| formula | system | method | remark | result |
|---|---|---|---|---|
| single Al adatom on a free-standing pristine GaS monolayer | relaxed adsorption geometry | r2SCAN+rVV10 | this method missed its lab check | vertical distance from the sheet midplane 4.19 Å |
| one Au atom on free-standing monolayer 1H-MoS2 with three empty S columns about one ring | where it lands | r2SCAN+rVV10 | this method missed its lab check | vertical distance from the sheet midplane 1.98 Å |
| one Pd atom on free-standing monolayer h-BN with a single B vacancy | at the transition state for passing through | r2SCAN+rVV10 | - | vertical distance from the sheet midplane 0.00 Å; net Bader charge of Pd 0.79 e; Pd magnetic moment (Hirshfeld) 0.38 μ_B; total magnetic moment 1 μ_B; minimum Pd–N distance 1.85 Å; minimum Pd–B distance 2.40 Å |
| one Zn atom on free-standing monolayer 1T-PtS2 with two S vacancies, one in each face and as close as they can be | at its deepest site | r2SCAN+rVV10 | - | vertical distance from the sheet midplane 1.40 Å; net Bader charge of Zn 0.87 e; Zn magnetic moment (Hirshfeld) 0.00 μ_B; total magnetic moment 0 μ_B; minimum Zn–S distance 2.20 Å; minimum Zn–Pt distance 2.43 Å |
| one Sc atom on defect-free freestanding single-layer 1H-NbS$_2$ | at the saddle point for penetration through the sheet | rev-vdW-DF2 | - | vertical distance from the sheet midplane 1.07 Å; net Bader charge of Sc 1.64 e; Sc magnetic moment (Hirshfeld) 0.00 μ_B; total magnetic moment 0 μ_B; minimum Sc–S distance 2.30 Å; minimum Sc–Nb distance 3.02 Å |
| isolated Bi atom on unsupported graphene with a divacancy whose rim has 4 C sites occupied by N | relaxed adsorption geometry | r2SCAN+rVV10 | this method missed its lab check | vertical distance from the sheet midplane 1.21 Å |
| one Re atom on free-standing monolayer graphene with a V2 defect singly H-terminated at all 4 rim sites | at the saddle point for penetration through the sheet | r2SCAN+rVV10 | the highest hop lies on one face, not in the crossing | vertical distance from the sheet midplane 1.71 Å; net Bader charge of Re 0.58 e; Re magnetic moment (Hirshfeld) 4.07 μ_B; total magnetic moment 5 μ_B; minimum Re–C distance 2.08 Å; energy cost of deforming the sheet 1.00 eV |
| single Ir atom on free-standing graphene with a C monovacancy whose 3 edge atoms are substituted by N | relaxed adsorption geometry | r2SCAN+rVV10 | this method missed its lab check | vertical distance from the sheet midplane 1.47 Å |
| single Fe atom on freestanding monolayer 1H-WS$_2$ with a V_W defect | relaxed adsorption geometry | r2SCAN+rVV10 | this method missed its lab check | vertical distance from the sheet midplane 0.00 Å |
| one Zn atom on free-standing graphene with a Stone-Wales defect | where it lands | r2SCAN+rVV10 | this method missed its lab check | vertical distance from the sheet midplane 3.16 Å |
| single Ga atom on freestanding graphene containing a 21.8° tilt grain boundary composed of 5-7 rings | relaxed adsorption geometry | r2SCAN+rVV10 | this method missed its lab check | vertical distance from the sheet midplane 2.20 Å |
| one Ta atom on free-standing monolayer 1T-SnS2 with two S vacancies, one in each face and as close as they can be | at its deepest site | r2SCAN+rVV10 | a lower state that displaces an atom of the sheet isn't counted | vertical distance from the sheet midplane 1.31 Å; net Bader charge of Ta 1.39 e; Ta magnetic moment (Hirshfeld) 0.69 μ_B; total magnetic moment 1 μ_B; minimum Ta–S distance 2.28 Å; minimum Ta–Sn distance 2.69 Å |
| single Co atom on free-standing ML 1H-WSe$_2$ with one empty Se column | relaxed adsorption geometry | r2SCAN+rVV10 | this method missed its lab check | vertical distance from the sheet midplane 1.84 Å |
| one Sb adatom on unsupported graphene with a four-atom hole (a C and its three first neighbours) whose 6 dangling bonds are each passivated by one H | at the saddle point for penetration through the sheet | r2SCAN+rVV10 | - | vertical distance from the sheet midplane 0.22 Å; net Bader charge of Sb 0.82 e; Sb magnetic moment (Hirshfeld) 0.73 μ_B; total magnetic moment 1 μ_B; minimum Sb–C distance 2.15 Å; energy cost of deforming the sheet 3.07 eV |
| one Mg atom on a free-standing 1H-MoSe$_2$ monolayer with an Se tetravacancy, two adjacent sites vacant in both the top and bottom faces | relaxed adsorption geometry | r2SCAN+rVV10 | this method missed its lab check | vertical distance from the sheet midplane 1.69 Å |
| one Mo atom on defect-free freestanding single-layer 1H-MoSe$_2$ | relaxed adsorption geometry | r2SCAN+rVV10 | this method missed its lab check | vertical distance from the sheet midplane 3.53 Å |
| single Ni atom on freestanding monolayer 1H-TaS$_2$ with a V_Ta defect | relaxed adsorption geometry | rev-vdW-DF2 | the same calculation in r2SCAN+rVV10 missed its lab check | vertical distance from the sheet midplane 0.24 Å |
| Mn adatom on a free-standing graphene monolayer with one missing C atom | at the saddle point for penetration through the sheet | r2SCAN+rVV10 | - | vertical distance from the sheet midplane 0.02 Å; net Bader charge of Mn 1.13 e; Mn magnetic moment (Hirshfeld) 2.85 μ_B; total magnetic moment 3 μ_B; minimum Mn–C distance 1.73 Å; energy cost of deforming the sheet 1.91 eV |
| single Ca atom on freestanding monolayer 1H-WS$_2$ with a V_W defect | in its most strongly bound position | r2SCAN+rVV10 | - | vertical distance from the sheet midplane 0.01 Å; net Bader charge of Ca 1.34 e; Ca magnetic moment (Hirshfeld) 0.10 μ_B; total magnetic moment 2 μ_B; minimum Ca–S distance 2.62 Å; minimum Ca–W distance 3.29 Å |
| single Hf atom on freestanding monolayer 1H-WS$_2$ with a V_W defect | relaxed adsorption geometry | r2SCAN+rVV10 | this method missed its lab check | vertical distance from the sheet midplane 0.00 Å |
| one Cd atom on defect-free freestanding single-layer 1H-TaS$_2$ | at the saddle point for penetration through the sheet | rev-vdW-DF2 | - | vertical distance from the sheet midplane 0.66 Å; net Bader charge of Cd 0.62 e; Cd magnetic moment (Hirshfeld) 0.00 μ_B; total magnetic moment 0 μ_B; minimum Cd–S distance 2.37 Å; minimum Cd–Ta distance 2.86 Å |
| one He atom on defective freestanding ML h-BN (single V_B) | at the transition state for permeation | r2SCAN+rVV10 | - | distance d from the membrane midplane 0.08 Å; lateral offset from the center of the defect 0.13 Å; net Bader charge of helium -0.01 e; closest He···N contact distance between guest and sheet 1.86 Å; in-plane dilation Δr of the opening, as the mean displacement of the closest atoms away from the guest 0.15 Å; largest sheet-atom displacement 0.90 Å |
| single Pt atom on free-standing ML 1H-WSe$_2$ with one empty Se column | at the saddle point for penetration through the sheet | r2SCAN+rVV10 | the saddle is unconfirmed | vertical distance from the sheet midplane 0.95 Å; net Bader charge of Pt -0.87 e; Pt magnetic moment (Hirshfeld) 0.26 μ_B; total magnetic moment 2 μ_B; minimum Pt–W distance 2.41 Å; energy cost of deforming the sheet 3.71 eV |
| single Sn atom on freestanding monolayer 1H-WS$_2$ with a V_W defect | in its most strongly bound position | r2SCAN+rVV10 | - | vertical distance from the sheet midplane 0.00 Å; net Bader charge of Sn 1.63 e; minimum Sn–S distance 2.51 Å; minimum Sn–W distance 3.21 Å |
| isolated Al atom on a suspended pristine 1T-PtS$_2$ monolayer | in its most strongly bound position | r2SCAN+rVV10 | - | vertical distance from the sheet midplane 0.80 Å; net Bader charge of Al 2.33 e; Al magnetic moment (Hirshfeld) 0.01 μ_B; total magnetic moment 1 μ_B; minimum Al–S distance 2.26 Å; minimum Al–Pt distance 2.36 Å |
| one Pd atom on substrate-free graphene with a hexagonal six-atom vacancy whose 6 undercoordinated edge atoms are exchanged for O | at the saddle point for penetration through the sheet | r2SCAN+rVV10 | - | vertical distance from the sheet midplane 2.02 Å; net Bader charge of Pd 0.12 e; Pd magnetic moment (Hirshfeld) 0.00 μ_B; total magnetic moment 0 μ_B; minimum Pd–O distance 2.24 Å; energy cost of deforming the sheet 0.02 eV |
| one Ru atom on free-standing graphene with a six-atom hole (one ring) | where it lands | r2SCAN+rVV10 | this method missed its lab check | vertical distance from the sheet midplane 0.00 Å |
| single Fe adatom on a free-standing pristine InSe monolayer | relaxed adsorption geometry | r2SCAN+rVV10 | this method missed its lab check | vertical distance from the sheet midplane 2.93 Å |
| one Mo atom on free-standing monolayer 1H-MoTe2 with one Mo vacancy | at the saddle point for penetration through the sheet | r2SCAN+rVV10 | - | vertical distance from the sheet midplane 2.13 Å; net Bader charge of Mo 0.67 e; Mo magnetic moment (Hirshfeld) 2.85 μ_B; total magnetic moment 2 μ_B; minimum Mo–Te distance 2.58 Å; energy cost of deforming the sheet 1.32 eV |
| one indium atom on an unsupported 1T-SnS$_2$ monolayer with two sulfur vacancies, one on each side, at the closest possible distance | relaxed adsorption geometry | r2SCAN+rVV10 | this method missed its lab check | vertical distance from the sheet midplane 2.97 Å |
| single Bi atom on free-standing ML 1H-TaS$_2$ with one empty S column | relaxed adsorption geometry | rev-vdW-DF2 | the same calculation in r2SCAN+rVV10 missed its lab check | vertical distance from the sheet midplane 2.46 Å |
| single Pt atom on free-standing ML 1H-NbS$_2$ with one empty S column | relaxed adsorption geometry | rev-vdW-DF2 | the same calculation in r2SCAN+rVV10 missed its lab check | vertical distance from the sheet midplane 1.25 Å |